{"formula": "Ba3O9Sc2W", "sg": "P-3m1", "xc": "vdW-DF3-opt1", "computed direct band gap [eV]": 2.634}
{"formula": "AcRb2S4Y", "sg": "P2/m", "case": "lattice parameters set to Rb2AcYSe4 values", "xc": "DFT-r2SCAN", "mean NN distance [Å]": 3.062, "average nearest-neighbor distance at the 6-coordinate S site [Å]": 3.264}
{"formula": "Fe4HfSi3", "sg": "P4/mmm", "xc": "DFT-r2SCAN", "ΔH_f [eV atom⁻¹]": -0.28}
{"formula": "Au2Nb", "sg": "P6/mmm", "case": "4 GPa", "xc": "LAK", "computed electronic band gap [eV]": 0.00}